PBE+D3(BJ) gives the S$_\text{W}$[0] defect (site 1 of 2) in SnW$_2$MoS$_8$ (space group P3m1) (36-atom cell, chemical potentials of the pure elements) an E$_f$ of 4.98 eV. LDA gives the V$_\text{Co}$[0] defect in Heusler MnCo$_2$Si (space group Fm$\bar{3}$m) (32-atom cell, chemical potentials of the pure elements) an E$_f$ of 0.88 eV. MACE-MPA-0 (machine-learned potential) predicts that the Sc$_\text{Al}$[0] defect in ScAl$_2$N$_3$ (space group Immm) (30-atom cell, chemical potentials of the pure elements) has an E$_f$ of -1.23 eV. PET-OMat-S (machine-learned potential) gives the Fe$_\text{i}$[0] defect in elemental iron (Fe) (space group I4/mmm) (32-atom cell, chemical potentials of the pure elements) (remark: doubtful) an E$_f$ of 4.39 eV. PET-OMat-S (machine-learned potential) gives a neutral Li vacancy (site 1 of 2) in hexagonal LiO (space group P63/mmc) (32-atom cell, Li-rich) an E$_f$ of 3.46 eV. rev-vdW-DF2 predicts that the Te$_\text{Se}$[0] defect in WSeTe (space group P6$_3$mc) (24-atom cell, chemical potentials of the pure elements) has an E$_f$ of 0.73 eV. PET-MAD-S 1.6 (machine-learned potential) predicts that a neutral Al vacancy (next to 8 Al, 2 Nb and 2 Ta) in TaNbAl6 (space group C2/m) (24-atom cell, from the pure elements) has an E$_f$ of 2.00 eV. PET-OMAD-S (machine-learned potential) gives the N$_\text{i}$[0] defect in rock-salt hafnium(III) nitride (supercell size: 32 atoms, chemical potential limit: Hf-rich) an E$_f$ of 7.06 eV.